DFT results

r2SCAN+D3(BJ) predicts that HBr phase III (Cmc2₁) (under an applied pressure of 1 GPa) (remark: without LO-TO splitting) has a highest optical phonon frequency at Γ of 2245 cm^-1. r²SCAN gives ordered Cs₀.₅Rb₁.₅CuO₂ (Amm2) (remark: without LO-TO splitting) a highest optical phonon frequency at Γ of 776 cm^-1. PET-OMat-S (machine-learned potential) gives NbMo₂C₂N (Amm2) (remark: without LO-TO splitting) a highest optical phonon frequency at Γ of 638 cm^-1. r²SCAN gives ordered In₀.₅Al₀.₅Ge (P4/mmm) (remark: without LO-TO splitting) a highest optical phonon frequency at Γ of 200 cm^-1. GGA-PBEsol predicts that YSc₂AlN₄ (R3̄m) (under biaxial strain of -0.8% in the (101̄0) plane) (remark: without LO-TO splitting) has a highest optical phonon frequency at Γ of 671 cm^-1. r²SCAN gives D019 WIr₃ (P6₃/mmc) (remark: without LO-TO splitting) a highest optical phonon frequency at Γ of 197 cm^-1. PET-OMat-S+D3(BJ) (machine-learned potential) gives COSe (R3m) (at the lattice parameters of COS) (remark: without LO-TO splitting) a highest optical phonon frequency at Γ of 1980 cm^-1. MACE-MPA-0 (machine-learned potential) predicts that BaMgCu₂ (R3̄m) (at the lattice parameters of BaMgAu₂) (remark: without LO-TO splitting) has a highest optical phonon frequency at Γ of 214 cm^-1. HISS gives LuInSe₂ (R3m) (under biaxial strain of -0.5% in the (0001) plane) (remark: without LO-TO splitting) a highest optical phonon frequency at Γ of 172 cm^-1. PET-OMAD-S (machine-learned potential) gives ordered SnS₀.₂₅Se₀.₇₅ (R3̄m) (remark: without LO-TO splitting) a highest optical phonon frequency at Γ of 194 cm^-1. GGA-PBEsol gives MgPtSi (F-43m) (remark: without LO-TO splitting) a highest optical phonon frequency at Γ of 309 cm^-1. DFT-LDA predicts that B2 PdCu (Pm-3m) (-0.5% biaxial strain in the (111) plane) (remark: without LO-TO splitting) has a highest optical phonon frequency at Γ of 236 cm^-1.